Calculations on cubic calcium manganate (at a pressure of 2.5 GPa) with PET-OMat-S (machine-learned potential) yield a volume of 11 Å³ per atom.